crystal & space group & system & method & remark & result \\
\hline
monoclinic C3Ge3Si4 & Cm, monoclinic & at 4 GPa & DFT (r2SCAN) & doubtful: the k-mesh, or the interpolation on it, may be too coarse & density of states N(E) averaged over approximately EF ± 0.2 eV 0.085 states/eV per atom \\
CaLaSe2 & P4/mmm & - & hybrid DFT (HSE06) & - & density of states N(E) averaged over approximately EF ± 0.2 eV 0.256 states/eV per atom; average vF 8.841 10⁵ m/s; VRH shear modulus G 36.42 GPa; Young's modulus E in the Hill approximation 91.68 GPa; elastic constant C11 110.2 GPa; elastic constant C12 62.38 GPa \\
Hf4ZrFe5 & P4/mmm & - & DFT (LDA) & - & density of states N(E) averaged over approximately EF ± 0.2 eV 0.487 states/eV per atom \\
orthorhombic Pt3Ti2 & Cmcm, orthorhombic & +1.6% uniaxial strain along [001] & DFT (r2SCAN) & - & density of states N(E) averaged over approximately EF ± 0.2 eV 0.579 states/eV per atom; strain energy per atom 2.953 meV atom⁻¹; σ (uniaxial, tension positive) 3.937 GPa \\
tetragonal BiMgSc & P4/nmm, tetragonal & - & hybrid DFT (HSE06) & - & density of states N(E) averaged over approximately EF ± 0.2 eV 0.413 states/eV per atom \\
L10 AuCu & P4/mmm & -0.8% uniaxial strain along [110] & rev-vdW-DF2 & - & density of states N(E) averaged over approximately EF ± 0.2 eV 0.292 states/eV per atom; strain energy per atom 0.140 meV atom⁻¹; σ (uniaxial, tension positive) -0.558 GPa \\
orthorhombic Cu3FeHf4 & Pmmm, orthorhombic & +2.4% biaxial strain in the (001) plane, other dimensions held & DFT (r2SCAN) & doubtful: a missing or small moment may come from starting with too little spin, or none & density of states N(E) averaged over approximately EF ± 0.2 eV 0.987 states/eV per atom \\
rhombohedral As2PtRb4 & R-3m, rhombohedral & at 1.5 GPa & DFT (PBEsol) & - & density of states N(E) averaged over approximately EF ± 0.2 eV 0.888 states/eV per atom \\
orthorhombic S2Sc3Si & Immm, orthorhombic & +0.5% biaxial strain in the (001) plane & DFT (r2SCAN) & - & density of states N(E) averaged over approximately EF ± 0.2 eV 0.294 states/eV per atom; strain energy per atom 0.585 meV atom⁻¹; avg. in-plane stress (+ = tension) 0.982 GPa \\
cubic AlCoNiTa & F-43m, cubic & - & MS2 & doubtful: a missing or small moment may come from starting with too little spin, or none & density of states N(E) averaged over approximately EF ± 0.2 eV 0.980 states/eV per atom; average vF 2.176 10⁵ m/s \\
rhombohedral AuCu3Sn6 & R-3m, rhombohedral & - & BLYP & - & density of states N(E) averaged over approximately EF ± 0.2 eV 0.425 states/eV per atom \\
BaLaTi2O5 & P4/mmm & - & DFT (r2SCAN) & - & density of states N(E) averaged over approximately EF ± 0.2 eV 0.380 states/eV per atom; VRH shear modulus G 89.67 GPa; Young's modulus E in the Hill approximation 226.9 GPa; elastic constant C11 323.6 GPa; elastic constant C12 138.8 GPa; elastic constant C13 89.97 GPa \\
rhombohedral NiS6Ti3 & R-3, rhombohedral & -0.8% biaxial strain in the (0001) plane & DFT (PBEsol) & - & density of states N(E) averaged over approximately EF ± 0.2 eV 0.359 states/eV per atom; strain energy per atom 1.476 meV atom⁻¹; avg. in-plane stress (+ = tension) -1.624 GPa \\
hexagonal Au3Co2Ti3 & P-62m, hexagonal & +2.25% shear strain between [11-20] and [0001] & LAK & - & density of states N(E) averaged over approximately EF ± 0.2 eV 0.655 states/eV per atom \\
orthorhombic P3SSc4 & Cmmm, orthorhombic & +0.8% biaxial strain in the (100) plane & TM & - & density of states N(E) averaged over approximately EF ± 0.2 eV 0.220 states/eV per atom \\
tetragonal Ni8Si & I4/mmm, tetragonal & - & HSEsol & - & density of states N(E) averaged over approximately EF ± 0.2 eV 0.320 states/eV per atom; electron spin polarization in an energy window around EF -35.34 %; largest atomic spin magnetic moment 0.769 μ_B \\